Si(100)-(2×1), with one OH and one H on each dimer, and every OH on the same side of the row, Ga atom (bonded to 3 C, and to O of the surface) of intact adsorbed GaMe3, coverage 0.85 per nm² by r²SCAN ΔSCF on r²SCAN+rVV10 geometries (remark: not checked against measurements) => Ga 2p3/2 binding energy shift relative to Ga bonded to 3 C in gas-phase trimethylgallium -2.27 eV, initial-state part of the Ga 2p3/2 shift (relative to Ga bonded to 3 C in gaseous GaMe3) -0.86 eV, final-state (screening) part of the Ga 2p3/2 shift (relative to Ga bonded to 3 C in gaseous GaMe3) -1.41 eV
p(2×2)-O/Ir(111) (0.25 ML, fcc hollow), Ga atom (bonded to 3 C, and to O of the surface) of intact adsorbed GaEt3, coverage 0.98 × 10¹⁴ cm⁻² by r²SCAN ΔSCF on r²SCAN+rVV10 geometries (remark: not checked against measurements; at best metastable, as a reacted form is lower) => core-level Ga 2p3/2 binding-energy shift (relative to Ga bonded to 3 C in gaseous GaEt3, after adding the adsorbate-free surface's work function) -1.52 eV, initial-state part of the Ga 2p3/2 shift (relative to Ga bonded to 3 C in gaseous GaEt3, after adding the adsorbate-free surface's work function) 0.43 eV, final-state (screening) part of the Ga 2p3/2 shift (relative to Ga bonded to 3 C in gaseous GaEt3, after adding the adsorbate-free surface's work function) -1.95 eV